Calculated properties

r2SCAN on HSE06 geometries run on o-hafnium oxide [Pca2₁, no. 29], Ti_Hf-F_O, charge -1, spin 1, on the O site with 3 Hf at a mean 2.10 Å, about C1 symmetry, nucleus: Hf with 7 O at 2.06 to 2.29 Å, 3.48 Å from the atom with the most spin (remark: hardly checked against measurements for such a metal; the electron may be partly the host's own; the isotropic part lacks core polarization) finished: isotropic hyperfine coupling constant of ¹⁷⁷Hf = 2.33 MHz, ¹⁷⁷Hf dipolar HFC A_dip (A∥ = A_iso + 2A_dip) = 0.12 MHz